Simulation summary

crystal, case, functional, remark, "average ICOHP per intact Si–Si back bond before the surface is modified, for a lifted surface Si that goes on to bind 1 added Cl [eV]", ICOHP_avg of the unbroken back bonds to Si following modification (raised surface Si bearing 1 added Cl) [eV]
"silicon (111) surface, fully chlorine-terminated with one Cl per top Si atom, after adsorbing 10.4 Cl per nm²", 1.15 nm² surface cell, r2SCAN+rVV10, "a rebuilt layer, which a real surface needn't reach; from a provisional projection", -5.52, -5.41